First-principles data

Formula	Space group	Theory	Remark	Result
I4/mmm Mn2Au(001) on Pm-3n Nb3Ge(100)	-	r2SCAN+rVV10	-	work of separation W<sub>sep</sub> 3.43 J m-2; shortest nearest-neighbour distance across the interface 2.49 angstrom; contact potential difference Φ(Mn<sub>2</sub>Au) − Φ(Nb<sub>3</sub>Ge) 0.240 eV
P-3m1 MgI2(0001) on R-3m Sr3V2O8(0001)	-	r2SCAN+rVV10 with HSE06 band edges	-	barrier height for holes going from MgI<sub>2</sub> to Sr<sub>3</sub>V<sub>2</sub>O<sub>8</sub> -1.20 eV; barrier height for electrons going from Sr<sub>3</sub>V<sub>2</sub>O<sub>8</sub> to MgI<sub>2</sub> -2.29 eV
Ag (110)/MoO<sub>3</sub> (100)	-	r2SCAN+rVV10	this method failed a lab check: work of separation	work of separation W<sub>sep</sub> 0.800 J m-2
YCu<sub>2</sub>Ge<sub>2</sub>(104) surface	I4/mmm, no. 139	r2SCAN meta-GGA	-	specific surface energy 1.2 J m-2
Rh<sub>2</sub>P (110)/ScPd<sub>3</sub> (110)	-	r2SCAN+rVV10	-	work of separation W<sub>sep</sub> 3.57 J m-2; shortest nearest-neighbour distance across the interface 2.16 angstrom; contact potential difference Φ(Rh<sub>2</sub>P) − Φ(ScPd<sub>3</sub>) 1.09 eV
Aea2 Si2CN4(100) on Fm-3m SrF2(110)	-	r2SCAN+rVV10	-	work of separation W<sub>sep</sub> 0.908 J m-2; shortest nearest-neighbour distance across the interface 1.67 angstrom; interface dipole barrier 2.23 eV
Au (100)/SrBi<sub>2</sub>O<sub>4</sub> (100)	-	r2SCAN+rVV10	this method failed a lab check: work of separation	work of separation W<sub>sep</sub> 0.668 J m-2
c-BN (100)/monoclinic BiVO<sub>4</sub> (010)	-	r2SCAN+rVV10	-	work of separation W<sub>sep</sub> 3.93 J m-2; shortest nearest-neighbour distance across the interface 1.47 angstrom; interface dipole barrier 2.49 eV
SrSi on Si(111)	-	r2SCAN meta-GGA	-	γ<sub>int</sub> 0.494 J m-2
Fm-3m CaF2(110) on R-3 Y6WO12(01-12)	-	r2SCAN+rVV10 with HSE06 band edges	-	barrier height for holes going from CaF<sub>2</sub> to Y<sub>6</sub>WO<sub>12</sub> -2.79 eV; barrier height for electrons going from Y<sub>6</sub>WO<sub>12</sub> to CaF<sub>2</sub> 2.29 eV
Ca<sub>3</sub>PN (110)/SrTiO<sub>3</sub> (110)	-	r2SCAN+rVV10	-	work of separation W<sub>sep</sub> 0.843 J m-2; shortest nearest-neighbour distance across the interface 2.26 angstrom; interface dipole barrier -1.77 eV
junction between CdTe<sub>0.375</sub>S<sub>0.625</sub> and ZnTe, coherently strained to (001)-oriented ZnTe	-	HSE06 + spin-orbit coupling	-	barrier height for electrons going from CdTe0.375S0.625 to ZnTe 1.17 eV; barrier height for holes going from CdTe0.375S0.625 to ZnTe -0.469 eV; calculated E<sub>g</sub>(CdTe0.375S0.625) 1.28 eV; calculated E<sub>g</sub>(ZnTe) 1.99 eV
1L-GeS/1L-PdS<sub>2</sub>	-	r2SCAN+rVV10	-	E<sub>bind</sub> 18.4 meV Å⁻²; vdW gap width 3.09 angstrom; interfacial dipole step ΔV -0.0155 eV
Nb<sub>2</sub>GaC (0001)/Nb<sub>2</sub>AlC (0001)	-	r2SCAN+rVV10	-	work of separation W<sub>sep</sub> 6.06 J m-2; shortest nearest-neighbour distance across the interface 3.07 angstrom; contact potential difference Φ(Nb<sub>2</sub>GaC) − Φ(Nb<sub>2</sub>AlC) -0.0275 eV
Pt(111) on Si-ended La2SiO5(010) (X1 oxyorthosilicate structure)	-	r2SCAN+rVV10	this method failed a lab check: a work of adhesion's change between two substrates	work of separation W<sub>sep</sub> 1.03 J m-2; work of adhesion (lesser of the work of separation and twice the metal surface energy) 1.03 J m-2; wetting angle 121 degrees
monolayer PdSe2 on Nb(110)	-	r2SCAN+rVV10	the sheet didn't stay whole	work per unit area to rigidly separate the interface 4.97 J m-2; height of the monolayer above the substrate surface 2.03 angstrom; contact work function 4.69 eV; vacuum level shift on adding the 2D layer 0.608 eV